## interstitial O near the interface of SiO2 on Si0.75Ge0.25(110) strained to Si, 0.3 Å into the Si0.75Ge0.25 from interface 1, bonded to 2 Si at charge 0
DFT-HSE06 results
remark: one site in one model; shallow levels aren't counted
equilibrium defect charge state across the full band gap of Si₀.₇₅Ge₀.₂₅: 0.00 e